* corundum (alumina), Ge–La defect pair (Ge$_{Al}$–La$_{Al}$), charge +1: r²SCAN mean Bader charge on 3 O atoms at 1.6 Å from the defect centre -1.52 e, mean Bader charge on 3 O atoms at 2.8 Å from the defect centre -1.58 e, mean Bader charge on 3 O atoms at 3.0 Å from the defect centre -1.55 e, mean Bader charge on 2 Al atoms at 3.0 Å from the defect centre 2.52 e, mean Bader charge on 3 O atoms at 4.2 Å from the defect centre -1.67 e
* monoclinic hafnium oxide, Lu–Zr defect pair (Lu$_{Hf}$–Zr$_{Hf}$), charge -1: r²SCAN partial charge q from Bader analysis of one O atom 3.0 Å away from the defect center, the lower in signed value of 2 types there -1.37 e, Bader charge on a single O atom at 3.0 Å from the defect centre, the higher of 2 distinct values there -1.30 e, Bader atomic charge at a single Hf site (distance to defect centre: 3.1 Å) 2.65 e, Bader atomic charge at a single O site (distance to defect centre: 3.3 Å) -1.37 e, mean Bader charge on 2 O atoms at 3.8 Å from the defect centre -1.37 e, mean Bader charge on 3 O atoms at 4.1 Å from the defect centre -1.36 e
* α-cristobalite SiO$_{2}$(101) surface with 4.9 single silanol groups per nm², surface O atom (bonded to H and Si, and to La of the adsorbate; donating an H bond to O; 0.1 Å above the adsorbate-free surface's top heavy atom) beside intact adsorbed La(iPrCp)3, coverage 0.61 per nm²: r²SCAN on r²SCAN+rVV10 geometries atoms-in-molecules (AIM) charge on O in the ground state -1.51 e, Bader atomic charge q(O) in the core-hole final state, hole charge counted -0.93 e
* magnesium oxide, B–F defect pair (B$_{Mg}$–F$_{O}$), charge 0: r²SCAN Bader atomic charge at a single O site (distance to defect centre: 3.4 Å) -1.66 e, Bader atomic charge at a single Mg site (distance to defect centre: 3.4 Å) 1.66 e, mean Bader charge on 2 O atoms at 4.0 Å from the defect centre -1.66 e, Bader atomic charge at a single Mg site (distance to defect centre: 4.2 Å) 1.67 e
* HfSiO4 (I41/amd), B on Si's site next to Ti on Hf's site, charge -1: r²SCAN mean Bader charge on 2 O atoms at 1.2 Å from the defect centre -1.33 e, mean Bader charge on 2 O atoms at 2.4 Å from the defect centre -1.45 e, mean Bader charge on 2 O atoms at 2.6 Å from the defect centre -1.43 e, mean Bader charge on 2 O atoms at 2.8 Å from the defect centre -1.45 e, mean Bader charge on 2 O atoms at 3.9 Å from the defect centre -1.48 e, Bader atomic charge at a single Hf site (distance to defect centre: 4.2 Å) 2.73 e
* hydroxylated anatase TiO2(001), with 4.7 terminal OH per nm², surface O atom (bonded to H and 2 Ti; 1.3 Å below the adsorbate-free surface's top heavy atom) beside intact adsorbed SiCl4, coverage 0.78 per nm²: r²SCAN on r²SCAN+rVV10 geometries (remark: the real surface's full reconstruction is left out) atoms-in-molecules (AIM) charge on O in the ground state -1.25 e, Bader atomic charge q(O) in the core-hole final state, hole charge counted -0.99 e
* hydroxylated hexagonal La$_{2}$O$_{3}$(0001) (10.0 OH/nm²), surface O atom (bonded to H and 2 La, and to Ta of the adsorbate; 0.1 Å above the adsorbate-free surface's top heavy atom) beside the adsorbed product of the step O-Ta(NtBu)(NEt2)2* + H2O → O-Ta(NtBu)(NEt2)(OH)* + HNEt2 (earlier: Ta(NtBu)(NEt2)3 binds at O-H and loses NEt2 as HNEt2), coverage 0.83 per nm²: r²SCAN on r²SCAN+rVV10 geometries (remark: one of several forms of this termination; the surface is metastable, as it has a lower form; the product may have lower forms; a little less sure, as it converged slowly) Bader atomic charge q(O) in the core-hole final state, hole charge counted -1.04 e
* HZO (Pc), Pt dopant on a Hf site (Pt$_{Hf}$), polar orthorhombic phase, Hf and Zr in alternate (001) planes, charge -4: r²SCAN Bader atomic charge at a single O site (distance to defect centre: 3.7 Å) -1.34 e, Bader atomic charge at a single Zr site (distance to defect centre: 3.9 Å) 2.66 e, Bader atomic charge at a single Hf site (distance to defect centre: 4.1 Å) 2.64 e